{"compound": "Sn2ZrS3Se3", "space_group": "P3m1, No. 156", "method": "r2SCAN+D3(BJ)", "D_calc [g/cm^3]": 5.026, "mean NN distance [Å]": 2.630, "lattice constant a [Å]": 3.730, "lattice constant c [Å]": 18.15, "mean Sn-site bond distance (CN = 6) [Å]": 2.613}
{"compound": "Zn2CdO3", "space_group": "P6_3mc, No. 186", "method": "DFT-r2SCAN", "D_calc [g/cm^3]": 6.120, "mean NN distance [Å]": 1.993, "lattice constant a [Å]": 3.324, "lattice constant c [Å]": 16.52, "mean Cd-site bond distance (CN = 4) [Å]": 2.161}
{"compound": "MgCa3Se4", "space_group": "Imm2, No. 44", "method": "DFT-r2SCAN", "D_calc [g/cm^3]": 3.183, "mean NN distance [Å]": 2.785, "lattice constant a [Å]": 4.843, "b [Å]": 11.60, "lattice constant c [Å]": 8.554, "average distance from Mg to its 4 nearest neighbors [Å]": 2.758}
{"compound": "CsAcOSe", "space_group": "R3m", "method": "DFT-r2SCAN", "D_calc [g/cm^3]": 6.187, "mean NN distance [Å]": 2.907, "lattice constant a [Å]": 4.167, "lattice constant c [Å]": 24.36, "mean O-site bond distance (CN = 3) [Å]": 2.562}
{"compound": "TiGeO4", "space_group": "I4_1/a, No. 88", "method": "DFT-r2SCAN", "D_calc [g/cm^3]": 5.394, "mean NN distance [Å]": 1.806, "lattice constant a [Å]": 4.692, "lattice constant c [Å]": 10.32, "average distance from Ti to its 8 nearest neighbors [Å]": 2.108}
{"compound": "GaAsTe2", "space_group": "R-3m, No. 166", "method": "DFT-r2SCAN", "D_calc [g/cm^3]": 6.371, "mean NN distance [Å]": 2.955, "lattice constant a [Å]": 4.188, "lattice constant c [Å]": 20.59, "mean As-site bond distance (CN = 6) [Å]": 2.945}
{"compound": "Au4ScZr3", "space_group": "I4mm, No. 107", "method": "DFT-r2SCAN", "D_calc [g/cm^3]": 11.55, "mean NN distance [Å]": 2.857, "lattice constant a [Å]": 5.017, "lattice constant c [Å]": 12.64, "average distance from Zr to its 14 nearest neighbors [Å]": 3.186, "average distance from Sc to its 14 nearest neighbors [Å]": 3.183}
{"compound": "BiScKCsTe4", "space_group": "P2/m, No. 10", "method": "DFT-r2SCAN", "D_calc [g/cm^3]": 5.241, "mean NN distance [Å]": 3.174, "lattice constant a [Å]": 7.828, "b [Å]": 4.448, "lattice constant c [Å]": 8.887, "interaxial angle β in the conventional cell [degrees]": 106.5}